Computed values

| compound | symmetry | system | functional | remark | excess potential energy ΔE<sub>pot</sub> over the pristine lattice at the trajectory's highest-energy snapshot [eV] |
|---|---|---|---|---|---|
| elemental silicon | #227 | knocked-on silicon atom, struck atom bonded to 4 Si, 11.9 eV transferred, single event, 144 atoms per cell, 0 K, initial momentum along [-0.33 -0.95 -1], 49° off the direction to a bonded atom, Si lying 3.7 Å downrange at a lateral offset of 0.9 Å | HSE06 on r2SCAN geometries | not checked against measurements | 11.35 |